DFT results

r²SCAN predicts that interstitial Ga near the interface of amorphous Al2O3 on amorphous InGa3Zn2O8 (1.8 Å into the amorphous InGa3Zn2O8 from interface 1, bonded to 4 O at charge +3, bonded to 3 O + 1 Zn at charge +1) (remark: one site in one model; shallow levels aren't counted; includes a wider rearrangement of the stack; its depth differs with its charge) has a stable charge state q for any E_F in the a-InGa₃Zn₂O₈ gap of 3 e.